Calculated properties

When CdHg₅S₆ in P31m, trigonal is calculated with DFT (PBE), the mean atomic volume is 26.8 A^3/atom.
When the (1 1 0) surface plane of MgZnHF₃ in Cmcm, orthorhombic (13.5 Å film) is calculated with DFT (PBEsol), the electron affinity (EA) is 2.67 eV.
When the (1 0 0) surface plane of TiMoN in I-4m2, tetragonal (8.5 Å film) is calculated with DFT (PBE), the D(E) averaged from about 0.2 eV below to about 0.2 eV above E_F is 0.752 states/eV per atom.
We ran DFT (PBE) on Ge₂Sc₃BiSe₄Te₄ in Pmm2, orthorhombic and found that its average distance between Bi and its 6 nearest neighbours is 2.962 Å.